GeO⁻ + O dissociation channel of electron attachment to an isolated GeO<sub>2</sub> molecule by CCSD(T)//ωB97X-D3(BJ) (remark: not checked against measurements) → thermochemical onset at 0 K 2.78 eV
F⁻ + Ge(OH)⁺ ion-pair channel of gas-phase GeF(OH) under electron impact by r2SCAN-D4//ωB97X-D3(BJ) (remark: not checked against measurements) → thermochemical onset at 0 K 9.35 eV
gas-phase ion-pair formation e⁻ + GaMe → Ga⁺ + CH3⁻ + e⁻ by CCSD(T)//ωB97X-D3(BJ) (remark: not checked against measurements) → thermochemical onset at 0 K 8.59 eV
gas-phase dissociative ionization e⁻ + ZrCl3(OtBu) → ZrCl3⁺ + OtBu + 2 e⁻ by B2GP-PLYP-D3(BJ)//ωB97X-D3(BJ) (remark: not checked against measurements) → thermochemical onset at 0 K 13.17 eV
gas-phase dissociative ionization e⁻ + RhCp(C2H4)2 → Rh(C2H4)2 + Cp⁺ + 2 e⁻ by r2SCAN-D4//ωB97X-D3(BJ) (remark: not checked against measurements) → thermochemical onset at 0 K 11.64 eV
the gas-phase ion-pair formation e⁻ + AsClBr2 → AsBr2⁺ + Cl⁻ + e⁻ by ωB97M-V//ωB97X-D3(BJ) (remark: not checked against measurements) → thermochemical onset at 0 K 7.91 eV
Y(SiH<sub>3</sub>)Cl⁺ formation from gas-phase Y(SiH<sub>3</sub>)Cl<sub>2</sub> (e⁻ + Y(SiH<sub>3</sub>)Cl<sub>2</sub> → Y(SiH<sub>3</sub>)Cl⁺ + Cl + 2e⁻) by r2SCAN-D4//ωB97X-D3(BJ) (remark: not checked against measurements) → thermochemical onset at 0 K 11.68 eV
gas-phase dissociative electron attachment e⁻ + SiHMe → SiMe + H⁻ by PBE0-D3(BJ)//ωB97X-D3(BJ) (remark: not checked against measurements) → thermochemical onset at 0 K 2.47 eV
e + AlH(AsH<sub>3</sub>) → AsH<sub>3</sub> + AlH+ + 2e (dissociative ionization, gas phase) by ωB97M-V//ωB97X-D3(BJ) (remark: not checked against measurements; the neutral has a lower form) → thermochemical onset at 0 K 8.34 eV
dissociative (e,2e) reaction of gas-phase LiF leading to F⁺ and atomic Li by PBE0-D3(BJ)//ωB97X-D3(BJ) (remark: not checked against measurements) → thermochemical onset at 0 K 23.04 eV
appearance of O⁺ from gaseous WO<sub>2</sub>F under electron impact (co-products: WOF + 2 e⁻) by ωB97M-V//ωB97X-D3(BJ) (remark: not checked against measurements) → thermochemical onset at 0 K 20.82 eV
F⁻ + BCl<sub>2</sub>⁺ ion-pair channel of gas-phase BFCl<sub>2</sub> under electron impact by CCSD(T)//ωB97X-D3(BJ) (remark: not checked against measurements) → thermochemical onset at 0 K 11.09 eV
F⁻ + ZrF<sub>2</sub>(NH<sub>2</sub>)⁺ ion-pair channel of gas-phase ZrF<sub>3</sub>(NH<sub>2</sub>) under electron impact by CCSD(T)//ωB97X-D3(BJ) (remark: not checked against measurements) → thermochemical onset at 0 K 10.45 eV
appearance of S⁺ from gaseous PtS<sub>2</sub> under electron impact (co-products: PtS + 2 e⁻) by B2GP-PLYP-D3(BJ)//ωB97X-D3(BJ) (remark: not checked against measurements) → thermochemical onset at 0 K 13.56 eV
gas-phase dissociative ionization e⁻ + GaMe(NHMe) → GaMe⁺ + NHMe + 2 e⁻ by r2SCAN-D4//ωB97X-D3(BJ) (remark: not checked against measurements) → thermochemical onset at 0 K 9.57 eV
O⁻ + VO⁺ ion-pair channel of gas-phase VO<sub>2</sub> under electron impact by PBE0-D3(BJ)//ωB97X-D3(BJ) (remark: not checked against measurements) → thermochemical onset at 0 K 11.26 eV
appearance of H⁺ from gaseous AsHF under electron impact (co-products: AsF + 2 e⁻) by ωB97M-V//ωB97X-D3(BJ) (remark: not checked against measurements) → thermochemical onset at 0 K 16.24 eV
appearance of F⁺ from gaseous InF<sub>2</sub>(OH) under electron impact (co-products: InF(OH) + 2 e⁻) by ωB97M-V//ωB97X-D3(BJ) (remark: not checked against measurements) → thermochemical onset at 0 K 21.89 eV
gas-phase dissociative electron attachment e⁻ + ZrCpF3 → ZrF3⁻ + Cp by PBE0-D3(BJ)//ωB97X-D3(BJ) (remark: not checked against measurements) → thermochemical onset at 0 K 3.19 eV
e + GaCl<sub>2</sub>(OSiH<sub>3</sub>) → SiH<sub>3</sub>O + GaCl<sub>2</sub>+ + 2e (dissociative ionization, gas phase) by r2SCAN-D4//ωB97X-D3(BJ) (remark: not checked against measurements) → thermochemical onset at 0 K 12.44 eV
e + HfCl<sub>3</sub>(NH<sub>3</sub>) → NH<sub>3</sub> + HfCl<sub>3</sub>+ + 2e (dissociative ionization, gas phase) by CCSD(T)//ωB97X-D3(BJ) (remark: not checked against measurements) → thermochemical onset at 0 K 8.80 eV
gas-phase dissociative ionization e⁻ + Al(SiMe3)Cl2 → Al(SiMe3)Cl + Cl⁺ + 2 e⁻ by B2GP-PLYP-D3(BJ)//ωB97X-D3(BJ) (remark: not checked against measurements) → thermochemical onset at 0 K 17.85 eV
gas-phase dissociative ionization e⁻ + BH2(NEtMe) → BH(NEtMe)⁺ + H + 2 e⁻ by PBE0-D3(BJ)//ωB97X-D3(BJ) (remark: not checked against measurements) → thermochemical onset at 0 K 10.64 eV
appearance of S⁺ from gaseous H<sub>2</sub>CS under electron impact (co-products: CH<sub>2</sub> + 2 e⁻) by B2GP-PLYP-D3(BJ)//ωB97X-D3(BJ) (remark: not checked against measurements) → thermochemical onset at 0 K 15.73 eV